Calculated properties

Q: What does DFT (r2SCAN) give for Cu substituting for Al at the coincidence interface of RuAl(110) with N-terminated TiN(111) (one solute atom per 1.64 nm², matched at 13:21 surface cells, rotated by 11.3°, TiN strained by 1.7% and -1.2%) (remark: not checked against measurements; an idealized interface, with no sites tried inside the TiN)?
A: The E_seg at the most stable segregation site, relative to a substitutional site in bulk RuAl (negative if bound) is -0.26 eV.

Task: estimate the DFT (r2SCAN) result for Mn in place of Ru at the RuAl(110) / 3C-SiC(111) (Si-terminated) coincidence interface (substituting for Ru 3.4 Å from the interface plane, one solute atom per 1.64 nm², matched at 13:20 surface cells, rotated by 16.1°, SiC strained by 0.8% and -1.3%) (remark: not checked against measurements; an idealized interface, with no sites tried inside the SiC).
Answer: segregation energy E_seg (zero: solute substituting in bulk RuAl, negative: bound) -0.05 eV